Formula & Space group & Case & Functional & Remark & Result \\
\hline
Cu2Se2SnTe2Zn & C2 & p-type transport & r²SCAN with spin–orbit coupling & The undoped crystal's own electrons and holes change the coefficient by 10 μV/K or more up to 10¹⁹ per cm³ at 300 K, up to 10²⁰ at 600 K and up to 10²⁰ at 900 K, and the second set's often at heavier doping and lower temperature too. Those values, of which some even have their sign reversed, hang on the gap, and on giving electrons and holes the same relaxation time. r2SCAN usually makes a gap too narrow. HSE06 gives these bands a gap of 0.50 eV & Seebeck coefficient at 300 K (doping 1e+18 per cm³) -75 μV/K; Seebeck coefficient at 300 K (doping 1e+19 per cm³) 114 μV/K; Seebeck coefficient at 300 K (doping 1e+20 per cm³) 115 μV/K; Seebeck coefficient at 300 K (doping 1e+21 per cm³) 49 μV/K \\
CuPt2S4 & P2/m & holes & r²SCAN with spin–orbit coupling & The undoped crystal's own electrons and holes change the coefficient by 10 μV/K or more up to 10¹⁹ per cm³ at 600 K and up to 10²⁰ at 900 K, and the second set's often at heavier doping and lower temperature too. Those values, of which some even have their sign reversed, hang on the gap, and on giving electrons and holes the same relaxation time. r2SCAN usually makes a gap too narrow. HSE06 gives these bands a gap of 0.98 eV & Seebeck coefficient at 300 K (doping 1e+18 per cm³) 496 μV/K; Seebeck coefficient at 300 K (doping 1e+19 per cm³) 303 μV/K; Seebeck coefficient at 300 K (doping 1e+20 per cm³) 138 μV/K; Seebeck coefficient at 300 K (doping 1e+21 per cm³) 86 μV/K \\
AgO6TaW & R3 & n-type conduction & r²SCAN with spin–orbit coupling & - & Seebeck coefficient at 300 K (doping 1e+18 per cm³) -603 μV/K; Seebeck coefficient at 300 K (doping 1e+19 per cm³) -407 μV/K; Seebeck coefficient at 300 K (doping 1e+20 per cm³) -230 μV/K; Seebeck coefficient at 300 K (doping 1e+21 per cm³) -105 μV/K \\
PtSe2 & R-3m & p-type transport & r²SCAN with spin–orbit coupling & The undoped crystal's own electrons and holes change the coefficient by 10 μV/K or more up to 10¹⁹ per cm³ at 300 K, up to 10²⁰ at 600 K and up to 10²⁰ at 900 K, and the second set's often at heavier doping and lower temperature too. Those values, of which some even have their sign reversed, hang on the gap, and on giving electrons and holes the same relaxation time. r2SCAN usually makes a gap too narrow. HSE06 gives these bands a gap of 0.46 eV & Seebeck coefficient at 300 K (doping 1e+18 per cm³) -19 μV/K; Seebeck coefficient at 300 K (doping 1e+19 per cm³) 310 μV/K; Seebeck coefficient at 300 K (doping 1e+20 per cm³) 149 μV/K; Seebeck coefficient at 300 K (doping 1e+21 per cm³) 35 μV/K \\
Al2As3Ga & Cc & n-type conduction & HSE06 with spin–orbit coupling & - & Seebeck coefficient at 300 K (doping 1e+18 per cm³) -472 μV/K; Seebeck coefficient at 300 K (doping 1e+19 per cm³) -277 μV/K; Seebeck coefficient at 300 K (doping 1e+20 per cm³) -111 μV/K; Seebeck coefficient at 300 K (doping 1e+21 per cm³) -40 μV/K \\
GeO3Sr & C2/c & p-type transport & r²SCAN with spin–orbit coupling & - & Seebeck coefficient at 300 K (doping 1e+18 per cm³) 702 μV/K; Seebeck coefficient at 300 K (doping 1e+19 per cm³) 505 μV/K; Seebeck coefficient at 300 K (doping 1e+20 per cm³) 311 μV/K; Seebeck coefficient at 300 K (doping 1e+21 per cm³) 139 μV/K \\
ordered Mg0.75Hg0.25O & Cmmm & n-type conduction & r²SCAN with spin–orbit coupling & - & Seebeck coefficient at 300 K (doping 1e+18 per cm³) -324 μV/K; Seebeck coefficient at 300 K (doping 1e+19 per cm³) -144 μV/K; Seebeck coefficient at 300 K (doping 1e+20 per cm³) -39 μV/K \\
AsAuGe & C2 & n-type conduction & r²SCAN with spin–orbit coupling & The undoped crystal's own electrons and holes change the coefficient by 10 μV/K or more up to 10¹⁹ per cm³ at 600 K and up to 10²⁰ at 900 K, and the second set's often at heavier doping and lower temperature too. Those values hang on the gap, and on giving electrons and holes the same relaxation time. r2SCAN usually makes a gap too narrow. HSE06 gives these bands a gap of 0.46 eV & Seebeck coefficient at 300 K (doping 1e+18 per cm³) -368 μV/K; Seebeck coefficient at 300 K (doping 1e+19 per cm³) -199 μV/K; Seebeck coefficient at 300 K (doping 1e+20 per cm³) -102 μV/K; Seebeck coefficient at 300 K (doping 1e+21 per cm³) -48 μV/K \\
InKTe2 & I4/mcm & n-type conduction & HSE06 with spin–orbit coupling & - & Seebeck coefficient at 300 K (doping 1e+18 per cm³) -336 μV/K; Seebeck coefficient at 300 K (doping 1e+19 per cm³) -156 μV/K; Seebeck coefficient at 300 K (doping 1e+20 per cm³) -79 μV/K; Seebeck coefficient at 300 K (doping 1e+21 per cm³) -44 μV/K \\
MgTe & F-43m & holes & HSE06 with spin–orbit coupling & - & Seebeck coefficient at 300 K (doping 1e+18 per cm³) 543 μV/K; Seebeck coefficient at 300 K (doping 1e+19 per cm³) 346 μV/K; Seebeck coefficient at 300 K (doping 1e+20 per cm³) 164 μV/K; Seebeck coefficient at 300 K (doping 1e+21 per cm³) 51 μV/K \\
Al2Se3 & Cc & p-type transport & r²SCAN with spin–orbit coupling & - & Seebeck coefficient at 300 K (doping 1e+18 per cm³) 621 μV/K; Seebeck coefficient at 300 K (doping 1e+19 per cm³) 423 μV/K; Seebeck coefficient at 300 K (doping 1e+20 per cm³) 230 μV/K; Seebeck coefficient at 300 K (doping 1e+21 per cm³) 73 μV/K \\
As3Sr2Zn2 & C2/m & p-type transport & HSE06 with spin–orbit coupling & - & Seebeck coefficient at 300 K (doping 1e+18 per cm³) 488 μV/K; Seebeck coefficient at 300 K (doping 1e+19 per cm³) 291 μV/K; Seebeck coefficient at 300 K (doping 1e+20 per cm³) 102 μV/K; Seebeck coefficient at 300 K (doping 1e+21 per cm³) 3 μV/K \\
Y2AgP2O & C2/m & holes & r²SCAN with spin–orbit coupling & The undoped crystal's own electrons and holes change the coefficient by 10 μV/K or more up to 10¹⁹ per cm³ at 300 K, up to 10²⁰ at 600 K and up to 10²⁰ at 900 K, and the second set's often at heavier doping and lower temperature too. Those values, of which some even have their sign reversed, hang on the gap, and on giving electrons and holes the same relaxation time. r2SCAN usually makes a gap too narrow. HSE06 gives these bands a gap of 0.35 eV & Seebeck coefficient at 300 K (doping 1e+18 per cm³) 69 μV/K; Seebeck coefficient at 300 K (doping 1e+19 per cm³) 273 μV/K; Seebeck coefficient at 300 K (doping 1e+20 per cm³) 129 μV/K; Seebeck coefficient at 300 K (doping 1e+21 per cm³) 30 μV/K \\
K4Na2TeO6 & P21/c & holes & r²SCAN with spin–orbit coupling & The holes are so heavy that they may hop rather than move in bands, which the calculation assumes & Seebeck coefficient at 300 K (doping 1e+18 per cm³) 773 μV/K; Seebeck coefficient at 300 K (doping 1e+19 per cm³) 575 μV/K; Seebeck coefficient at 300 K (doping 1e+20 per cm³) 377 μV/K; Seebeck coefficient at 300 K (doping 1e+21 per cm³) 182 μV/K \\
La2ReO5 & I4/m & holes & r²SCAN with spin–orbit coupling & The undoped crystal's own electrons and holes change the coefficient by 10 μV/K or more up to 10¹⁹ per cm³ at 900 K, and the second set's often at heavier doping and lower temperature too. Those values hang on the gap, and on giving electrons and holes the same relaxation time. r2SCAN usually makes a gap too narrow. HSE06 gives these bands a gap of 1.98 eV & Seebeck coefficient at 300 K (doping 1e+18 per cm³) 753 μV/K; Seebeck coefficient at 300 K (doping 1e+19 per cm³) 554 μV/K; Seebeck coefficient at 300 K (doping 1e+20 per cm³) 355 μV/K; Seebeck coefficient at 300 K (doping 1e+21 per cm³) 148 μV/K \\
AuF6K & R-3m & n-type conduction & HSE06 with spin–orbit coupling & - & Seebeck coefficient at 300 K (doping 1e+18 per cm³) -806 μV/K; Seebeck coefficient at 300 K (doping 1e+19 per cm³) -608 μV/K; Seebeck coefficient at 300 K (doping 1e+20 per cm³) -410 μV/K; Seebeck coefficient at 300 K (doping 1e+21 per cm³) -216 μV/K \\
layered alpha-AlLiO2 & - & p-type transport & HSE06 with spin–orbit coupling & - & Seebeck coefficient at 300 K (doping 1e+18 per cm³) 722 μV/K; Seebeck coefficient at 300 K (doping 1e+19 per cm³) 524 μV/K; Seebeck coefficient at 300 K (doping 1e+20 per cm³) 326 μV/K; Seebeck coefficient at 300 K (doping 1e+21 per cm³) 135 μV/K \\
ordered Sr0.25Ca0.75Te & Cmmm & n-type conduction & HSE06 with spin–orbit coupling & - & Seebeck coefficient at 300 K (doping 1e+18 per cm³) -479 μV/K; Seebeck coefficient at 300 K (doping 1e+19 per cm³) -284 μV/K; Seebeck coefficient at 300 K (doping 1e+20 per cm³) -112 μV/K; Seebeck coefficient at 300 K (doping 1e+21 per cm³) -28 μV/K \\
BaSr2GaO4F & I4/mcm & electrons & r²SCAN with spin–orbit coupling & - & Seebeck coefficient at 300 K (doping 1e+18 per cm³) -378 μV/K; Seebeck coefficient at 300 K (doping 1e+19 per cm³) -190 μV/K; Seebeck coefficient at 300 K (doping 1e+20 per cm³) -57 μV/K \\
BaCaO6SrW & P-1 & n-type conduction & r²SCAN with spin–orbit coupling & - & Seebeck coefficient at 300 K (doping 1e+18 per cm³) -590 μV/K; Seebeck coefficient at 300 K (doping 1e+19 per cm³) -393 μV/K; Seebeck coefficient at 300 K (doping 1e+20 per cm³) -210 μV/K; Seebeck coefficient at 300 K (doping 1e+21 per cm³) -80 μV/K \\
AlGaSeTe3Zn & P1 & n-type conduction & r²SCAN with spin–orbit coupling & - & Seebeck coefficient at 300 K (doping 1e+18 per cm³) -387 μV/K; Seebeck coefficient at 300 K (doping 1e+19 per cm³) -199 μV/K; Seebeck coefficient at 300 K (doping 1e+20 per cm³) -77 μV/K; Seebeck coefficient at 300 K (doping 1e+21 per cm³) -37 μV/K \\
Ba2GaPSn & P21/m & p-type transport & HSE06 with spin–orbit coupling & - & Seebeck coefficient at 300 K (doping 1e+18 per cm³) 367 μV/K; Seebeck coefficient at 300 K (doping 1e+19 per cm³) 194 μV/K; Seebeck coefficient at 300 K (doping 1e+20 per cm³) 68 μV/K; Seebeck coefficient at 300 K (doping 1e+21 per cm³) 22 μV/K \\
F4Ge2O & Cc & p-type transport & HSE06 with spin–orbit coupling & The holes are so heavy that they may hop rather than move in bands, which the calculation assumes & Seebeck coefficient at 300 K (doping 1e+18 per cm³) 691 μV/K; Seebeck coefficient at 300 K (doping 1e+19 per cm³) 492 μV/K; Seebeck coefficient at 300 K (doping 1e+20 per cm³) 294 μV/K; Seebeck coefficient at 300 K (doping 1e+21 per cm³) 112 μV/K \\
ZnIn2Se4 & I-4 & holes & r²SCAN with spin–orbit coupling & - & Seebeck coefficient at 300 K (doping 1e+18 per cm³) 499 μV/K; Seebeck coefficient at 300 K (doping 1e+19 per cm³) 310 μV/K; Seebeck coefficient at 300 K (doping 1e+20 per cm³) 153 μV/K; Seebeck coefficient at 300 K (doping 1e+21 per cm³) 54 μV/K \\
O3SrTi & Imma & p-type transport & HSE06 with spin–orbit coupling & - & Seebeck coefficient at 300 K (doping 1e+18 per cm³) 721 μV/K; Seebeck coefficient at 300 K (doping 1e+19 per cm³) 524 μV/K; Seebeck coefficient at 300 K (doping 1e+20 per cm³) 331 μV/K; Seebeck coefficient at 300 K (doping 1e+21 per cm³) 155 μV/K \\
2H-MoSe2 & - & p-type transport & HSE06 with spin–orbit coupling & - & Seebeck coefficient at 300 K (doping 1e+18 per cm³) 468 μV/K; Seebeck coefficient at 300 K (doping 1e+19 per cm³) 273 μV/K; Seebeck coefficient at 300 K (doping 1e+20 per cm³) 113 μV/K; Seebeck coefficient at 300 K (doping 1e+21 per cm³) 44 μV/K \\
HNSr2 & R-3m & n-type conduction & HSE06 with spin–orbit coupling & - & Seebeck coefficient at 300 K (doping 1e+18 per cm³) -544 μV/K; Seebeck coefficient at 300 K (doping 1e+19 per cm³) -347 μV/K; Seebeck coefficient at 300 K (doping 1e+20 per cm³) -164 μV/K; Seebeck coefficient at 300 K (doping 1e+21 per cm³) -50 μV/K \\
SScSe & C2/m & p-type transport & r²SCAN with spin–orbit coupling & The undoped crystal's own electrons and holes change the coefficient by 10 μV/K or more up to 10¹⁹ per cm³ at 600 K and up to 10²⁰ at 900 K, and the second set's often at heavier doping and lower temperature too. Those values hang on the gap, and on giving electrons and holes the same relaxation time. r2SCAN usually makes a gap too narrow. HSE06 gives these bands a gap of 0.89 eV & Seebeck coefficient at 300 K (doping 1e+18 per cm³) 484 μV/K; Seebeck coefficient at 300 K (doping 1e+19 per cm³) 296 μV/K; Seebeck coefficient at 300 K (doping 1e+20 per cm³) 162 μV/K; Seebeck coefficient at 300 K (doping 1e+21 per cm³) 84 μV/K \\
CdGe2Tm2 & P4/mbm & p-type transport & r²SCAN with spin–orbit coupling & The undoped crystal's own electrons and holes change the coefficient by 10 μV/K or more up to 10²¹ per cm³ at 300 K, up to 10²¹ at 600 K and up to 10²¹ at 900 K, and the second set's often at heavier doping and lower temperature too. Those values, of which some even have their sign reversed, hang on the overlap, and on giving electrons and holes the same relaxation time. r2SCAN can close a real gap. In the DFT code and without spin-orbit coupling, HSE06 gives these bands no gap & Seebeck coefficient at 300 K (doping 1e+18 per cm³) 0 μV/K; Seebeck coefficient at 300 K (doping 1e+19 per cm³) 0 μV/K; Seebeck coefficient at 300 K (doping 1e+20 per cm³) -1 μV/K; Seebeck coefficient at 300 K (doping 1e+21 per cm³) 1 μV/K \\
Sn4GeSe5 & I4 & electrons & r²SCAN with spin–orbit coupling & The undoped crystal's own electrons and holes change the coefficient by 10 μV/K or more up to 10¹⁹ per cm³ at 600 K and up to 10²⁰ at 900 K, and the second set's often at heavier doping and lower temperature too. Those values hang on the gap, and on giving electrons and holes the same relaxation time. r2SCAN usually makes a gap too narrow. HSE06 gives these bands a gap of 0.34 eV & Seebeck coefficient at 300 K (doping 1e+18 per cm³) -431 μV/K; Seebeck coefficient at 300 K (doping 1e+19 per cm³) -241 μV/K; Seebeck coefficient at 300 K (doping 1e+20 per cm³) -76 μV/K; Seebeck coefficient at 300 K (doping 1e+21 per cm³) -26 μV/K \\
BaLa2O4 & Fd-3m & n-type conduction & HSE06 with spin–orbit coupling & - & Seebeck coefficient at 300 K (doping 1e+18 per cm³) -404 μV/K; Seebeck coefficient at 300 K (doping 1e+19 per cm³) -213 μV/K; Seebeck coefficient at 300 K (doping 1e+20 per cm³) -70 μV/K; Seebeck coefficient at 300 K (doping 1e+21 per cm³) -40 μV/K \\
Cl9Cs5Nb2S4 & Immm & p-type transport & HSE06 with spin–orbit coupling & - & Seebeck coefficient at 300 K (doping 1e+18 per cm³) 664 μV/K; Seebeck coefficient at 300 K (doping 1e+19 per cm³) 465 μV/K; Seebeck coefficient at 300 K (doping 1e+20 per cm³) 264 μV/K; Seebeck coefficient at 300 K (doping 1e+21 per cm³) 45 μV/K \\